First-principles data

Compound & Space group & Case & Theory & Remark & Result \\
\hline
LuBiO4 & P2/c & - & HLE16 & - & electron band mass 0.38 m_e \\
PdZrBa$_{2}$O$_{6}$ & Fm$\bar{3}$m, #225 & vanadium at the Zr position, 1/4 substitution & HSE06 hybrid DFT & doubtful & total spin moment per cell 0.250 Bohr magnetons; maximum spin magnetic moment on a single atom 0.108 Bohr magnetons \\
Al$_{2}$CaO$_{4}$ & P2$_{1}$/m, #11 & Pt at the Al position (site 2 of 2), with 6.25% platinum & r2SCAN meta-GGA & - & cell parameter a 5.578 Å; b lattice parameter 3.830 Å; cell length c 7.054 Å; mean dopant-site bond length (CN = 6) 2.068 Å; relative change in volume per atom 2.212 % \\
Re$_{2}$Mo$_{2}$S$_{7}$Se & Pm, #6 & neutral native Se interstitial, 24-atom supercell & r2SCAN+D3(BJ)-ATM & doubtful: the cells may differ in a second way, such as a distortion that only some of them made, so their differences needn't come from the stated change & near-Fermi-level density of states (DOS, window half-width ≈ 0.4 eV) 0.332 states/eV per atom \\
Hf2Ni2Zn3 & C2/m & (100) surface, 8.2 Å film & HSE06 hybrid DFT & doubtful: it includes the strain energy of another functional's geometry & surface energy γ 2.00 J/m^2 \\
zircon VGdO$_{4}$ & - & Si at the O position, 1/24 substitution & RS-DDH & doubtful & calculated maximum gap around the Fermi energy 1.654 eV \\
VCl$_{3}$ & P$\bar{3}$1m, #162 & sheet, N = 2 layers & PBEsol+DMFT & - & largest long-lived d-shell local moment in the paramagnetic state 2.018 Bohr magnetons; maximum short-time (τ = 0) d-shell moment 2.246 Bohr magnetons \\
ZnPt$_{2}$Rh (11$\bar{2}$0) surface & R$\bar{3}$m, #166 & 9.6 Å thick layer & r2SCAN meta-GGA & - & near-Fermi-level density of states (DOS, window half-width ≈ 0.2 eV) 0.866 states/eV per atom; spin polarization P close to the Fermi level -11.29 %; maximum spin magnetic moment on a single atom 1.198 Bohr magnetons \\
GaAu$_{2}$MgBa & I$\bar{4}$m2, #119 & Ag at the Au position, 1/10 substitution & rMS-RPBEl & doubtful: it includes the strain energy of another functional's geometry & energy of substitution 0.90 eV \\
D022 Pd$_{3}$Ta & - & - & rev-vdW-DF2 & - & near-Fermi-level density of states (DOS, window half-width ≈ 0.4 eV) 0.405 states/eV per atom \\
GaScY (100) surface & P4/nmm, #129 & 6.4 Å thick layer & r2SCAN meta-GGA & - & work function φ 3.15 eV \\
AlCuNiTi & - & (110) film, ~8 Å thick & r2SCAN meta-GGA & - & work function φ 4.38 eV \\
Ni$_{3}$CoFe$_{2}$ (10$\bar{1}$0) surface & P$\bar{3}$m1, #164 & 6.4 Å thick layer & HSE06 hybrid DFT & doubtful: the cells may be in different spin or electronic states, so their differences needn't come from the stated change & work function φ 4.28 eV \\
CoTeI & Pmmn, #59 & - & HSE06 hybrid DFT & - & near-Fermi-level density of states (DOS, window half-width ≈ 0.2 eV) 0.207 states/eV per atom \\
Zn$_{2}$CuRh$_{3}$ (010) surface & Cmmm, #65 & 6.3 Å thick layer & HSE06 hybrid DFT & - & calculated E$_{g}$ 0.00 eV \\
Ni$_{8}$Fe$_{3}$ & C2/m, #12 & - & DFT (PBEsol) & - & lowest ω$_{opt}$(Γ) (< 0 if imaginary) 113.6 1/cm \\
Pt3In4 & R-3m & - & r2SCAN meta-GGA & - & cell parameter a 4.203 Å; cell length c 28.91 Å \\
Sc5SnBi4 & I4/m & As substituting for Bi, 1 in 12 & HISS & - & near-Fermi-level density of states (DOS, window half-width ≈ 0.4 eV) 0.220 states/eV per atom \\
TaZrHfS$_{6}$ & P312, #149 & - & r2SCAN+D3(BJ) & - & near-Fermi-level density of states (DOS, window half-width ≈ 0.4 eV) 0.396 states/eV per atom \\
anti-ReO3 Cu$_{3}$N & - & Ti at the Cu position, 1/24 substitution & r2SCAN meta-GGA & doubtful: the moment doesn't fit the electron count, so bands are partly filled on this k-mesh & total spin moment per cell 1.687 Bohr magnetons; maximum spin magnetic moment on a single atom 0.760 Bohr magnetons \\
Mo$_{3}$Ti & - & (010) film, ~9 Å thick ({110} of the parent cubic lattice), outermost Ti replaced by Nb & HSE06 hybrid DFT & - & calculated E$_{g}$ 0.00 eV \\
Al$_{3}$ZnSc$_{3}$Ge$_{2}$ & P31m, #157 & neutral Ge vacancy defect, 27-atom supercell & r2SCAN meta-GGA & - & near-Fermi-level density of states (DOS, window half-width ≈ 0.4 eV) 0.507 states/eV per atom \\
V$_{2}$NbTa$_{2}$N$_{5}$ & P3m1, #156 & Mo at the vanadium position (site 1 of 2), 1/8 substitution & r2SCAN+SOC & - & energy of substitution 1.36 eV \\
Fe$_{2}$YBSi & I4mm, #107 & - & PET-OMat-S (machine-learned potential) & - & elastic stiffness constant C$_{44}$ 107.4 GPa; Voigt-Reuss-Hill Poisson ratio ν$_{VRH}$ 0.264; aggregate compressional wave velocity V$_{P}$ 5.927 km s⁻¹; S-wave velocity of the polycrystalline material 3.354 km s⁻¹; elastic Debye temperature θ$_{D}$ 469.4 K \\